According to r2SCAN on HSE06 geometries, C on Al's site next to a vacancy of Al in α-Al2O3 (space group R-3c) (charge +2, spin 2, about C1 symmetry, nucleus: O with 3 Al at 1.87 to 1.94 Å, 5.07 Å from the atom with the most spin, mean of 2 alike) (remark: the ground state is unsure; in a test radical the isotropic part was over 25% off the all-electron value) has an isotropic ¹⁷O hyperfine coupling a of -21.7 MHz and an axial ¹⁷O hyperfine coupling b (A∥ = a + 2b) of -27.0 MHz.
At the harmonic transition-state theory on rev-vdW-DF2 level, the reaction CCHCO* → CHC* + CO* on Ru(0001) (remark: this method missed its lab check on barriers) shows a log10 of the forward rate constant in s⁻¹ (200 °C) of 4.8, a log10 of the forward rate constant in s⁻¹ (300 °C) of 6.4, a log10 of the forward rate constant in s⁻¹ (400 °C) of 7.6 and a log10 of the backward rate constant in s⁻¹ (300 °C, per site at unit coverages) of -0.2.
According to PBEsol + Boltzmann transport with a constant mean free path, LuPtIn (space group No. 189) (r²SCAN geometry) (remark: the same calculation in r2SCAN missed its lab check; so anisotropic that a polycrystal's value can lie far from the mean) has an ordinary weak-field Hall coefficient at 295 K (negative if electron-like) (field along a) of 1.92 ×10⁻¹⁰ m³/C, an ordinary weak-field Hall coefficient at 295 K (negative if electron-like) (field along c) of 10.6 ×10⁻¹⁰ m³/C and an ordinary weak-field Hall coefficient at 295 K (negative if electron-like) (averaged over directions) of 4.80 ×10⁻¹⁰ m³/C.
At the PBE0-D3(BJ)//ωB97X-D3(BJ) level, the gas-phase dissociation GeF4(NCMe) → GeF4 + MeCN (NCMe: acetonitrile) (remark: not checked against measurements) shows a bond dissociation energy at 0 K of 0.32 eV.
At the r2SCAN-D4//ωB97X-D3(BJ) level, the gas-phase dissociative electron attachment e⁻ + C2H3Cl → CH2CCl⁻ + H (parent molecule: chloroethylene) (remark: not checked against measurements) shows a thermochemical threshold energy at 0 K of 2.88 eV.
According to PBEsol on HSE06 geometries, a Ge-for-N substitution ($\mathrm{Ge_{N}}$) in beta-Si$_{3}$N$_{4}$ (space group No. 176) (charge 0, spin 1/2, on the N site with 3 Si at a mean 1.73 Å, about C3h symmetry, nucleus: Si with 3 N at 1.71 to 1.73 Å and 1 Ge at 2.14 Å, 2.14 Å from the atom with the most spin, mean of 3 alike) (remark: this charge is never the stable one; the isotropic part lacks core polarization) has an isotropic ²⁹Si hyperfine coupling a of 22.2 MHz and an axial ²⁹Si hyperfine coupling b (A∥ = a + 2b) of 1.33 MHz.
According to HSE06 on r2SCAN geometries, an O atom (bonded to 4 In at 2.07 to 2.60 Å) in amorphous oxide of In and Ga in the atomic ratio 3:1 (undefected host, quenched structure no. 2) (remark: such values missed their lab check; a learned potential made the glass; the sign means little, as η is near 1) has a quadrupole coupling C_Q of ¹⁷O of 3.03 MHz.
According to transition-state theory on r2SCAN+rVV10 (no better than guessing on published processes), the initial uptake of TaCl5 after the inhibitor (dimethylamino)trimethylsilane (100 Pa; a layer with a one-molecule gap in each cell wherever it stays) on pair of bare Mo(110) and, as its reference, amorphous SiO$_{2}$ with 4.1 OH/nm² (precursor supplied at 10 Pa) (remark: this method missed its lab check on sticking probabilities; first steps on ideal surfaces, not a film's selectivity; one patch of a glass that a learned potential made; the slab has a lower form; this approach missed its lab check on selectivity; uptake on Mo(110) may be too high) has a log10 of the uptake rate on Mo(110) over that on SiO2 (250 °C) of 4.4.
At the ωB97M-V without VV10//ωB97X-D3(BJ) level, gaseous LaCl2Br (name: bromodichlorolanthanum) shows a dipole moment of 1.54 D.
At the transition-state theory on r2SCAN+rVV10 with PBEsol's prefactor level, a single Cu adatom at a B step (with a triangular microfacet), with W in every second site of its edge, of Cu(111) (remark: this method missed its lab check on barriers; the added element's arrangement is assumed; only a scale, as the barrier is under 3 kT) shows a rate per path of hopping on the terrace (25 °C) of 2.9e+11 s⁻¹, a rate per path of hopping on the terrace (100 °C) of 4.3e+11 s⁻¹, a rate per path of hopping on the terrace (250 °C) of 6.7e+11 s⁻¹ and a rate per path of hopping on the terrace (400 °C) of 8.5e+11 s⁻¹.
According to HSE06, the fluorine-on-oxygen substitutional defect in Ga$_{2}$O$_{3}$ (amorphous) (at an O site with original Ga–O bond lengths of 1.86, 1.86 and 1.91 Å) (remark: a learned potential made the glass; not checked against measurements; one site in one model) has a reaction energy of filling the O vacancy (negative if favourable) (from ½F2, charge 0 when empty and +1 when filled, Fermi level at the conduction band minimum) of -3.39 eV and a reaction energy of filling the O vacancy (negative if favourable) (from ½F2, charge +2 when empty and +1 when filled, Fermi level at the conduction band minimum) of -6.23 eV.
At the a collision-limit estimate on PBE0-D3(BJ) level, the gas-phase reaction [MoI4]2 → 2 MoI4 (remark: not checked against measurements; a ground state's spin is unsure) shows a log10 of an upper bound on the high-pressure rate constant in s⁻¹ (200 °C) of 11.8 and a log10 of an upper bound on the high-pressure rate constant in s⁻¹ (300 °C) of 13.0.